Computed values

Task: estimate the transition-state theory on r²SCAN+rVV10 (no better than guessing on published processes) result for the initial uptake of Si2H6 with no inhibitor on bare Si(100), with buckled dimers (p(2×2)) versus dried amorphous SiO2, with strained, exposed Si and 1.4 free OH per nm² (precursor at 10 Pa) (remark: this method missed its lab check on sticking probabilities; first steps on ideal surfaces, not a film's selectivity; one patch of a glass that a learned potential made; the limits are for a further step that takes 1 s or no time; the slab has a lower form; this approach missed its lab check on selectivity; uptake on dried SiO2 may be too low).
Answer: lower bound of the base-10 logarithm of the relative uptake rate on bare silicon versus dried SiO2 at 500 °C 2.1, lower bound of the base-10 logarithm of the relative uptake rate on bare silicon versus dried SiO2 at 600 °C 1.3, log10 uptake rate ratio (bare Si over dried SiO2, 500 °C, upper bound) 5.6 and log10 uptake rate ratio (bare Si over dried SiO2, 600 °C, upper bound) 6.4

Q: What does r²SCAN+rVV10//rev-vdW-DF2 give for the reaction Zr(MeCp)* → Zr* + (MeCp)* on Si-terminated ZrSi2(021) (axes c < a < b) (remark: this method puts whole depositions too far uphill)?
A: The ΔE_rxn (species adsorbed separately) is 1.90 eV.